Calculated properties

When outward diffusion of F at the Al/Rh-terminated RhAl(110) surface (the most weakly bound atom of an adsorbed layer of 10.6 F atoms/nm² (8 per cell), with the others left on the surface, from its most stable site 2.15 to 4.3 Å deep to that on the surface) is calculated with r2SCAN+rVV10 on rescaled rev-vdW-DF2 geometries (remark: not checked against measurements; the layer reconstructs the surface, and other reconstructions may be lower; metastable, as a structure with a displaced host atom lies over 1 eV lower), the overall barrier (without zero-point energy) is 0.15 eV.

When migration of atomic silicon into the Al-terminated (001) face of θ-phase CuAl2 (1.4 Si atoms/nm², from its most stable site on the surface to that 2.15 to 5 Å deep) is calculated with RPBE on rescaled rev-vdW-DF2 geometries (remark: not checked against measurements; the saddle leads to a state with a displaced host atom), the overall barrier (without zero-point energy) is 1.93 eV.

When the etch step (*O)3SiCl + HCl(g) + H2O(g) → (*O)2SiCl2 + *OH + H2O(g) (HCl breaking the Si-O back bond, with H2O as the proton's relay) on (101) surface of α-cristobalite SiO2 with 4.9 chlorine atoms per square nanometer (1.63 nm² cell) is calculated with HSE06-D3(BJ)//r2SCAN+rVV10 (remark: r2SCAN+rVV10 missed its lab check on barriers; a better way to the gas may need less), the overall barrier (largest rise from any state to a later one, desorption included) is 1.86 eV.

We ran rev-vdW-DF2//r2SCAN+rVV10 on the ligand transfer F* + GaCl3 → Cl* + GaFCl2, which hands Cl to a top Al atom (originally bonded to 3 O and 3 F) on fluorinated α-Al2O3 (0001) surface with an F coverage of 15.3 nm⁻² (1.37 nm² cell) (remark: r2SCAN+rVV10 missed its lab check on barriers; a surface atom is also pulled from its site; the product has a lower form) and found that its overall barrier (largest rise from any state to a later one, desorption included) is 3.16 eV.

We ran r2SCAN+rVV10 on rescaled rev-vdW-DF2 geometries on outward O diffusion at TiSi(210) (Si/Ti termination) (axes b < c < a, 1.0 O atoms/nm², from its most stable site up to 2.15 Å deep to that on the surface) (remark: not checked against measurements; a host atom moved far off its site) and found that its overall barrier (without zero-point energy) is 0.62 eV.

When the ligand transfer F* + Sn(acac)2 → acac* + SnF(acac), which hands acac to the added Hf atom (originally bonded to 6 F) on (100) HfF4 with one additional HfF4 unit (1.52 nm² cell) is calculated with RPBE//r2SCAN+rVV10 (remark: r2SCAN+rVV10 missed its lab check on barriers; a lower path may exist; a more strongly bound state lies off this path), the overall barrier (largest rise from any state to a later one, desorption included) is 0.09 eV.

We ran BEEF-vdW on rescaled rev-vdW-DF2 geometries on chlorine ingress at the Al/Ni-terminated (110) face of NiAl (1.4 Cl atoms/nm², from its most stable site on the surface to that 2.15 to 4.3 Å deep) (remark: not checked against measurements; the saddle leads to a state with a displaced host atom) and found that its overall barrier (without zero-point energy) is 6.80 eV.

We ran rev-vdW-DF2 on N diffusion into the Si-terminated PtSi(011) surface (axes b < a < c, 1.3 N atoms/nm², from its most stable site up to 2.37 Å deep to that 2.37 to 4.73 Å deep) (remark: not checked against measurements; a whole plane shifted sideways, so it may depend on the slab's size) and found that its overall barrier (without zero-point energy) is 1.25 eV, its zero-point correction to the barrier is -0.03 eV and its rate prefactor (300 °C) is 9.1e+12 s⁻¹.

When outward Cl diffusion at Ti5Si3(0001) (Si/Ti termination) (2.1 Cl atoms/nm², from its most stable site 2.15 to 4.3 Å deep to that up to 2.15 Å deep) is calculated with BEEF-vdW on rescaled rev-vdW-DF2 geometries (remark: not checked against measurements), the overall barrier (without zero-point energy) is 3.20 eV.

We ran HSE06-D3(BJ)//r2SCAN+rVV10 on the etch step *Ta + *OH + HF(g) + H2O(g) → *Ta-F + H2O(g) + H2O(g) (HF turning OH into H2O, with H2O as the proton's relay) on OH-terminated amorphous Ta2O5 (4.7 OH nm⁻²) (at a site with one Ta that starts bonded to O at 1.88, O at 1.89, O at 1.90, O at 1.91 and O at 2.05 Å, 1.27 nm² cell) (remark: not checked against measurements; a better way to the gas may need less; one patch of a glass that a learned potential made; the saddle may be that of another motion; the surface is metastable, as it has a lower form) and found that its overall barrier (largest rise from any state to a later one, desorption included) is 1.45 eV.

When the etch step (*Ge)SiH3 + H(g) → *Ge• + SiH4(g) (H• breaking the last Si-Ge back bond, from the Si side) on Ge(111) capped by a monolayer of H, one on each topmost Ge (1.25 nm² cell) is calculated with HSE06-D3(BJ)//r2SCAN+rVV10 with a CCSD(T) cluster correction (remark: this method missed its lab check on barriers; no saddle was found; semilocal DFT tends to lower or remove radicals' barriers), the overall barrier (largest rise from any state to a later one, desorption included) is 0.22 eV.

When the ligand transfer F* + HI → I* + HF, which hands I to a top Sc atom (originally bonded to 5 F) on ScF3(100) at its fivefold site (1.62 nm² cell) is calculated with ωB97M-V//r2SCAN+rVV10 (remark: r2SCAN+rVV10 missed its lab check on barriers; a barrierless path may exist; a higher saddle may lie on the way; a more strongly bound state lies off this path; the saddle covers only a later part of the step; the saddle may be that of another motion), the overall barrier (largest rise from any state to a later one, desorption included) is 0.73 eV.

We ran RPBE//r2SCAN+rVV10 on the reaction O-Zr(C5H5)(NMe2)2* + H2O → O-Zr(C5H5)(NMe2)(OH)* + HNMe2 (co-reactant's ligand exchange; following O-H* + ZrCp(NMe2)3 → O-Zr(C5H5)(NMe2)2* + HNMe2; the grafted Zr is bonded to two O and one OH of the surface) on hydroxylated m-ZrO2(001) slab carrying 7.5 bridging OH groups per square nanometre (1.07 nm² cell) (remark: r2SCAN+rVV10 missed its lab check on barriers; a higher saddle may lie on the way; the barrier may be largely the molecule's release from another site; the path ends above the lowest product, and the step's own rise may be far lower) and found that its overall barrier (largest rise from any state to a later one, desorption included) is 0.88 eV.

When inward diffusion of C at the ferromagnetic Ni(111) surface (2.1 C atoms/nm², from its most stable site up to 2.15 Å deep to that 2.15 to 4.3 Å deep) is calculated with r2SCAN+rVV10 on rescaled rev-vdW-DF2 geometries (remark: the same calculation in rev-vdW-DF2 missed its lab check), the overall barrier (without zero-point energy) is 2.26 eV.

We ran RPBE on rescaled rev-vdW-DF2 geometries on F diffusing outward at the W(110) surface (the most weakly bound atom of an adsorbed layer of 10.5 F atoms/nm² (6 per cell), with the others left on the surface, from its most stable site up to 2.15 Å deep to that on the surface) (remark: not checked against measurements; the saddle leads to a state with another adatom moved) and found that its overall barrier (without zero-point energy) is 0.10 eV.

When inward diffusion of S at the Mo(111) surface (1.9 S atoms/nm², from its most stable site on the surface to that 2.15 to 4.3 Å deep) is calculated with rev-vdW-DF2 (remark: not checked against measurements; the saddle leads to a state with a displaced host atom), the overall barrier (without zero-point energy) is 6.61 eV, the zero-point correction to the barrier is 0.01 eV and the rate prefactor (300 °C) is 1.9e+12 s⁻¹.